Crystal & Symmetry & System & Theory & Remark & Formation energy [eV] \\
\hline
Y$_5$AgCu$_2$ & I4/mcm & neutral vacancy on the Cu sublattice, 32-atom cell, from the pure elements & PET-OMat-S (machine-learned potential) & - & 1.1 \\
LaScPd$_6$ & P4/mmm & neutral Sc antisite on the La site, 32-atom cell, from the pure elements & optB86b-vdW & doubtful: it includes the strain energy of another functional's geometry & 0.0 \\
MgZn2Se2Te & P3m1 & neutral Zn vacancy (site 2 of 4), 48-atom cell, from the pure elements & PBEsol & doubtful & 2.5 \\
PdAu2Cu4Sn5 & P3m1 & neutral Pd-on-Sn antisite (site 5 of 5), 36-atom cell, from the pure elements & PBEsol & doubtful & 0.3 \\
HfCrPt6 & P4/mmm & neutral Cr-on-Pt antisite (next to 4 Hf and 8 Pt), 32-atom cell, from the pure elements & r2SCAN & - & 0.9 \\
SbTeCl & P3m1 & neutral Te antisite on the Cl site, 27-atom cell, from the pure elements & vdW-DF-C09 & doubtful: it includes the strain energy of another functional's geometry & 1.9 \\
BaNbAs & P4/nmm & neutral vacancy on the As sublattice, 48-atom cell, from the pure elements & PBEsol & - & 4.3 \\
TiRh5Zn2 & I4/mmm & neutral Ti-on-Zn antisite, 32-atom cell, from the pure elements & r2SCAN & - & -1.2 \\
TlMnAlF$_6$ & P312 & neutral interstitial Tl, 27-atom cell, from the pure elements & PBEsol & - & 2.1 \\
SrIrGe3 & I4mm & neutral Ir vacancy, 25-atom cell, from the pure elements & PBEsol & - & 2.1 \\
Sc$_2$Sn$_3$Bi & I4$_1$/amd & neutral interstitial Sc, 24-atom cell, from the pure elements & OFR2 & doubtful: it includes the strain energy of another functional's geometry & 1.5 \\
Cs2BaSn2Te4 & C2/m & neutral Ba interstitial, 27-atom cell, from the pure elements & r2SCAN+D3(BJ)-ATM & - & -0.6 \\
TaNb5As3P3 & Imm2 & neutral P vacancy (site 1 of 3), 48-atom cell, from the pure elements & PBEsol & - & 4.6 \\
Cd4HgZnTe6 & Cm & neutral H interstitial, 36-atom cell, from the pure elements & HSE06 & doubtful: it includes the strain energy of another functional's geometry & 1.9 \\
ZrSn$_3$S$_7$Se & P3m1 & neutral vacancy on the Sn sublattice (site 2 of 3), 36-atom cell, from the pure elements & rVV10 & - & 4.7 \\
Sc$_2$TeSe & R$\bar{3}$m & neutral interstitial Se, 28-atom cell, from the pure elements & r2SCAN & - & 2.2 \\
InGaAl4P6 & P3m1 & neutral P vacancy (site 6 of 6), 36-atom cell, from the pure elements & MACE-MPA-0 (machine-learned potential) & - & 2.9 \\
MoPt$_2$Ge$_3$ & Pmc2$_1$ & neutral vacancy on the Ge sublattice (next to 2 Ge, 1 Mo and 5 Pt), 24-atom cell, from the pure elements & PBEsol & - & 2.6 \\
InGa$_7$P$_2$As$_6$ & P1 & neutral Ga antisite on the P site (site 2 of 2), 32-atom cell, from the pure elements & HSE06 & doubtful: it includes the strain energy of another functional's geometry & 2.6 \\
Sr$_2$AuBi & P4/mmm & neutral interstitial Au, 32-atom cell, from the pure elements & GAM & doubtful: it includes the strain energy of another functional's geometry & 0.6 \\
SnBiSbTe$_4$ & - & neutral Te antisite on the Sb site in a sheet, 28-atom cell, from the pure elements & r2SCAN & - & 1.1 \\
Ba4NiSbO8 & Cmmm & neutral O vacancy (next to 1 Sb), 28-atom cell, from the pure elements & PBEsol & - & 3.5 \\
LiScAs$_2$O$_7$ & C2 & neutral vacancy on the O sublattice (site 2 of 4), 33-atom cell, from the pure elements & r2SCAN+D3(BJ) & doubtful: it includes the strain energy of another functional's geometry & 2.5 \\
Ga5AlN4P2 & P3 & neutral P vacancy (next to 1 Al and 3 Ga), 36-atom cell, from the pure elements & HSE06 & doubtful: it includes the strain energy of another functional's geometry & 2.8 \\